Calculated properties

When Na migration by the vacancy mechanism in Mo2C in Pbcn (on Mo's site, paired with a vacancy of Mo, axes a < c < b) is calculated with optB86b-vdW on r2SCAN geometries (remark: not checked against measurements), the binding energy of the solute–vacancy pair (positive values mean binding) is 0.82 eV.